Calculated properties

## Co-In-Ni compound CoIn2Ni [P4/mmm, no. 123]
MACE-MPA-0 (machine-learned potential) results
ΔH_f: 0.0 eV/atom

## titanium vanadium silicide Ti3VSi8 [Cm, no. 8]
PBE results
ΔH_f: -0.5 eV/atom

## lead platinum sulfide PbPtS4 [P-3m1, no. 164]
optB88-vdW results
ΔH_f: -0.3 eV/atom

## HfGeO4 [R-3m]
WC results
remark: doubtful: it includes the strain energy of another functional's geometry
ΔH_f: -2.3 eV/atom

## SnTi3C2Ge2 [P3m1, no. 156]
LDA results
ΔH_f: 0.3 eV/atom

## Ge4Si [I-4m2, no. 119]
PBEsol results
remark: doubtful: it includes the strain energy of another functional's geometry
ΔH_f: 0.0 eV/atom

## SnZr2CGe2 [I-4m2, no. 119]
LDA results
remark: doubtful: it includes the strain energy of another functional's geometry
ΔH_f: 0.0 eV/atom

## yttrium tantalum niobium oxide Y2TaNbO8 [C2, no. 5]
PBE results
remark: doubtful: it includes the strain energy of another functional's geometry
ΔH_f: -3.2 eV/atom

## Al-Cu compound AlCu [Pm-3m, no. 221], optimized from the CsCl prototype
WC results
ΔH_f: -0.2 eV/atom
experiment: AlCu (C2/m): formation enthalpy -9.8 kcal/mol, or -0.212 eV/atom (298 K)

## Ga3PAsSb [Imm2]
SevenNet-0 (machine-learned potential) results
ΔH_f: -0.3 eV/atom

## indium gallium aluminum antimonide InGa2AlSb4 [R3m, no. 160]
MACE-MPA-0 (machine-learned potential) results
ΔH_f: -0.1 eV/atom

## Na2Nb2O3Se3 [R3, no. 146]
PBE results
ΔH_f: -1.4 eV/atom